## Pt2NiCo8 (space group Cm, no. 8)
HSE06 results
remark: doubtful: it includes the strain energy of another functional's geometry
energy of mixing from Co8Ni3 and Co8Pt3 in the C2/m structure: 21.34 meV/atom